Simulation summary

According to DFT-HSE06, La3AuAg3 [Imm2] has an average DOS within approximately ±0.2 eV of the Fermi level of 0.684 states/eV per atom.